When NiAu4 (101) (I4/m) (slab thickness = 10.0 Å) is calculated with r2SCAN, the surface energy is 1.33 J/m2. When Y6GeTe3Se2 (010) (C2/m) (slab thickness = 12.4 Å) is calculated with WC, the density of states within about 0.2 eV of the Fermi level is 0.561 states/eV per atom.